Q: What does r2SCAN give for La<sub>3</sub>MgP<sub>2</sub>N<sub>6</sub> [P-3m1]?
A: The mean atoms-in-molecules (AIM) basin volume for La is 19.4 Å³, the mean atoms-in-molecules (AIM) basin volume for Mg is 4.5 Å³, the mean atoms-in-molecules (AIM) basin volume for P is 11.8 Å³ and the mean atoms-in-molecules (AIM) basin volume for N is 14.5 Å³.

Task: estimate the r2SCAN result for BaCaGa<sub>4</sub>O<sub>8</sub> [Imm2].
Answer: mean atoms-in-molecules (AIM) basin volume for Ba 24.6 Å³, mean atoms-in-molecules (AIM) basin volume for Ca 12.2 Å³, mean atoms-in-molecules (AIM) basin volume for Ga 8.8 Å³ and mean atoms-in-molecules (AIM) basin volume for O 15.4 Å³

Task: estimate the r2SCAN result for NiPd<sub>3</sub>Te<sub>2</sub> [Ibam].
Answer: mean atoms-in-molecules (AIM) basin volume for Ni 10.9 Å³, mean atoms-in-molecules (AIM) basin volume for Pd 17.4 Å³ and mean atoms-in-molecules (AIM) basin volume for Te 22.5 Å³

Q: What does r2SCAN give for Ca<sub>2</sub>LaCu<sub>4</sub>Ga<sub>2</sub> [C2/m]?
A: The mean atoms-in-molecules (AIM) basin volume for Ca is 14.8 Å³, the mean atoms-in-molecules (AIM) basin volume for La is 24.9 Å³, the mean atoms-in-molecules (AIM) basin volume for Cu is 19.7 Å³ and the mean atoms-in-molecules (AIM) basin volume for Ga is 23.7 Å³.

Q: What does r2SCAN+rVV10 give for C<sub>13</sub>H<sub>14</sub>ClNO<sub>2</sub>S<sub>2</sub> [P2<sub>1</sub>]?
A: The mean atoms-in-molecules (AIM) basin volume for C is 9.3 Å³, the mean atoms-in-molecules (AIM) basin volume for H is 6.2 Å³, the mean atoms-in-molecules (AIM) basin volume for O is 16.7 Å³, the mean atoms-in-molecules (AIM) basin volume for N is 10.6 Å³, the mean atoms-in-molecules (AIM) basin volume for S is 29.6 Å³ and the mean atoms-in-molecules (AIM) basin volume for Cl is 32.8 Å³.

Q: What does r2SCAN give for CsF<sub>3</sub> [R-3m]?
A: The mean atoms-in-molecules (AIM) basin volume for Cs is 33.7 Å³ and the mean atoms-in-molecules (AIM) basin volume for F is 14.4 Å³.

Q: What does r2SCAN give for Sm<sub>2</sub>Fe<sub>2</sub>O<sub>3</sub>Se<sub>2</sub> [I4/mmm]?
A: The mean atoms-in-molecules (AIM) basin volume for Sm is 16.5 Å³, the mean atoms-in-molecules (AIM) basin volume for Fe is 10.5 Å³, the mean atoms-in-molecules (AIM) basin volume for O is 12.6 Å³ and the mean atoms-in-molecules (AIM) basin volume for Se is 28.1 Å³.

Q: What does r2SCAN+U give for cubic LaCoO<sub>3</sub>?
A: The mean atoms-in-molecules (AIM) basin volume for La is 16.7 Å³, the mean atoms-in-molecules (AIM) basin volume for Co is 6.7 Å³ and the mean atoms-in-molecules (AIM) basin volume for O is 10.4 Å³.

Q: What does r2SCAN give for Eu2W3O12 [C2/c]?
A: The mean atoms-in-molecules (AIM) basin volume for Eu is 14.7 Å³, the mean atoms-in-molecules (AIM) basin volume for W is 10.0 Å³ and the mean atoms-in-molecules (AIM) basin volume for O is 14.6 Å³.

Task: estimate the r2SCAN result for Rh<sub>2</sub>PtAl [Cmmm].
Answer: mean atoms-in-molecules (AIM) basin volume for Rh 16.7 Å³, mean atoms-in-molecules (AIM) basin volume for Pt 16.7 Å³ and mean atoms-in-molecules (AIM) basin volume for Al 6.0 Å³

Task: estimate the r2SCAN+U result for Ca<sub>2</sub>NiIrO<sub>6</sub> [C2/m].
Answer: mean atoms-in-molecules (AIM) basin volume for Ca 11.6 Å³, mean atoms-in-molecules (AIM) basin volume for Ni 8.3 Å³, mean atoms-in-molecules (AIM) basin volume for Ir 10.4 Å³ and mean atoms-in-molecules (AIM) basin volume for O 12.1 Å³

Task: estimate the r2SCAN result for LaIrGe<sub>2</sub> [Immm].
Answer: mean atoms-in-molecules (AIM) basin volume for La 20.9 Å³, mean atoms-in-molecules (AIM) basin volume for Ir 22.9 Å³ and mean atoms-in-molecules (AIM) basin volume for Ge 19.1 Å³